{"compound": "ordered PbS0.4Se0.4Te0.2", "space_group": "R3m, no. 160", "system": "-2% uniaxial strain along [0001]", "method": "HSE06", "remark": "without LO-TO splitting", "highest Γ-point phonon frequency [cm⁻¹]": 223}
{"compound": "ordered In0.5Sc1.5NAs", "space_group": "P3m1, no. 156", "method": "PET-MAD-S 1.6 (machine-learned potential)", "remark": "without LO-TO splitting", "highest Γ-point phonon frequency [cm⁻¹]": 595}
{"compound": "ordered In0.5Al0.5Se", "space_group": "C2/c, no. 15", "method": "r2SCAN", "remark": "without LO-TO splitting", "highest Γ-point phonon frequency [cm⁻¹]": 424}
{"compound": "SiV", "space_group": "Pnma, no. 62", "system": "on the lattice of TiSi", "method": "HSE06", "remark": "without LO-TO splitting", "highest Γ-point phonon frequency [cm⁻¹]": 400}
{"compound": "ordered Mg0.25Cd0.25Zn0.5Se", "space_group": "P-42m, no. 111", "method": "r2SCAN", "remark": "without LO-TO splitting", "highest Γ-point phonon frequency [cm⁻¹]": 298}
{"compound": "C3Ca3Se", "space_group": "Cmmm, no. 65", "method": "HSE06", "remark": "without LO-TO splitting", "highest Γ-point phonon frequency [cm⁻¹]": 1690}
{"compound": "potassium fluoroselenite (KSeO2F)", "space_group": "P21/m, no. 11", "system": "-0.8% uniaxial strain along [100]", "method": "HSE06", "remark": "without LO-TO splitting", "highest Γ-point phonon frequency [cm⁻¹]": 937}
{"compound": "Al4PAs2Sb", "space_group": "R3m", "system": "+3% uniaxial strain along [0001]", "method": "r2SCAN", "remark": "without LO-TO splitting", "highest Γ-point phonon frequency [cm⁻¹]": 413}
{"compound": "YSI", "space_group": "R-3m", "method": "r2SCAN+D3(BJ)", "remark": "without LO-TO splitting", "highest Γ-point phonon frequency [cm⁻¹]": 294}
{"compound": "AgAl2AuO4", "space_group": "P-6m2, no. 187", "system": "at 5 GPa", "method": "r2SCAN", "remark": "without LO-TO splitting", "highest Γ-point phonon frequency [cm⁻¹]": 823}
{"compound": "PdPt3", "space_group": "I4/mmm, no. 139", "system": "+3% biaxial strain in the (001) plane, other dimensions held", "method": "EAM (force field)", "remark": "without LO-TO splitting", "highest Γ-point phonon frequency [cm⁻¹]": 160}
{"compound": "PbGe3", "space_group": "R-3m", "method": "LDA", "remark": "without LO-TO splitting", "highest Γ-point phonon frequency [cm⁻¹]": 267}